At the rev-vdW-DF2 level, CH<sub>3</sub>NCH<sub>2</sub> on Ni(111) shows a shortest C-Ni distance (adsorbate C, surface Ni) of 1.94 Å, a shortest N-Ni distance (adsorbate N, surface Ni) of 1.92 Å, a carbon–hydrogen bond length in the adsorbate of 1.10 Å and a r<sub>max</sub>(C–N), adsorbate-internal bonds of 1.47 Å.